Task: estimate the PBEsol result for Sr/W co-substituted Hf₀.₅Zr₀.₅O₂ (monoclinic, P21/c) with cation fractions of 6.25% and 6.25%, respectively (stress-free, Hf₁₄Zr₁₄Sr₂W₂O₆₄ SQS supercell, one configuration) (remark: not checked against measurements).
Answer: mean optical permittivity 5.23

Q: What does r2SCAN+rVV10 give for polar Pca2₁ ZrO₂ with cation-site fractions of 6.25% Ge and 6.25% Sn (stress-free, Zr₂₈Ge₂Sn₂O₆₄ SQS supercell, one configuration) (remark: not checked against measurements)?
A: The mean optical permittivity is 4.94.

Task: estimate the r2SCAN+rVV10 result for magnesium-doped tetragonal HfO₂ (space group P42/nmc) with Mg on 6.25% of its cation sites and compensating vacancies on 3.12% of its O sites (Hf₃₀Mg₂O₆₂ SQS supercell, one configuration, matched to the polar phase's (111) plane at -2% biaxial strain, own lowest-energy orientation) (remark: not checked against measurements; the tetragonal cell is distorted, and is tetragonal only on average).
Answer: mean optical permittivity 4.52

Q: What does r2SCAN+rVV10 give for polar Pca2₁ Hf₀.₅Zr₀.₅O₂ with cation-site fractions of 3.12% Ca and 3.12% W (stress-free, Hf₁₅Zr₁₅CaWO₆₄ SQS supercell, one configuration) (remark: not checked against measurements)?
A: The mean optical permittivity is 4.93.